Calculated properties

compound & symmetry & method & result \\
\hline
AlZn$_{3}$Ag$_{2}$ & R-3m & PET-MAD-S 1.6 (machine-learned potential) & shear modulus (Hill average) 37.03 GPa; Young's modulus (Hill average) 98.03 GPa; elastic constant C11 141.9 GPa; elastic constant C12 69.00 GPa; elastic constant C13 64.11 GPa; elastic constant C33 155.4 GPa \\
Al$_{2}$La$_{3}$ & Immm & PET-OMat-S (machine-learned potential) & shear modulus (Hill average) 19.71 GPa; Young's modulus (Hill average) 50.70 GPa; Poisson's ratio (Hill average) 0.286; longitudinal speed of sound in a polycrystal 3.516 km/s; transverse speed of sound in a polycrystal 1.924 km/s; elastic Debye temperature 207.0 K \\
PtPdRh$_{8}$ & P4/m & MACE-MPA-0 (machine-learned potential) & shear modulus (Hill average) 124.6 GPa; Young's modulus (Hill average) 322.5 GPa; elastic constant C11 401.1 GPa; elastic constant C12 175.9 GPa; elastic constant C13 203.1 GPa; elastic constant C33 380.6 GPa \\
Ga$_{2}$Li$_{2}$Se$_{3}$Te & C2 & PET-MAD-S 1.6 (machine-learned potential) & shear modulus (Hill average) 17.60 GPa; Young's modulus (Hill average) 45.19 GPa; Poisson's ratio (Hill average) 0.284; longitudinal speed of sound in a polycrystal 3.679 km/s; transverse speed of sound in a polycrystal 2.020 km/s; elastic Debye temperature 229.5 K \\
CuNiIrBa & R3m & MACE-MPA-0 (machine-learned potential) & shear modulus (Hill average) 31.18 GPa; Young's modulus (Hill average) 82.52 GPa; elastic constant C11 194.1 GPa; elastic constant C12 83.29 GPa; elastic constant C13 21.36 GPa; elastic constant C33 111.5 GPa \\
In$_{2}$MgSr & Fm-3m & PBEsol & shear modulus (Hill average) 14.47 GPa; Young's modulus (Hill average) 38.39 GPa; elastic constant C11 55.59 GPa; elastic constant C12 27.69 GPa; elastic constant C44 14.82 GPa; Poisson's ratio (Hill average) 0.327 \\
Cd3HgS2Se2 & P3m1 & PBEsol & shear modulus (Hill average) 15.44 GPa; Young's modulus (Hill average) 42.41 GPa; elastic constant C11 77.31 GPa; elastic constant C12 48.02 GPa; elastic constant C13 41.01 GPa; elastic constant C33 86.77 GPa \\
SbCoF$_{6}$ & R-3 & PET-OMat-S (machine-learned potential) & shear modulus (Hill average) 19.37 GPa; Young's modulus (Hill average) 40.62 GPa; elastic constant C11 38.37 GPa; elastic constant C12 -12.71 GPa; elastic constant C13 12.79 GPa; elastic constant C33 51.98 GPa \\